DFT results

With r2SCAN, we obtain for Na3Mn2PdO6 (C2/m) a magnetic moment of 0.75 μB per atom.

Calculations on Cs3BiCl6 (Fm-3m) with WC yield a calculated band gap of 3.88 eV.

With HSE06@PBE, we obtain for WMoSeTe3 (P3m1) (-0.5% biaxial strain in the (0001) plane) (remark: doubtful: the step to a band edge, which was taken from another method's bands, may not hold here) a calculated smallest direct gap of 1.325 eV.

Calculations on ordered In0.5Ga0.5Se (P3m1) (+1.5% biaxial strain in the (0001) plane) with r2SCAN+D3(BJ) yield a strain normal to the (0001) plane of -0.819 %.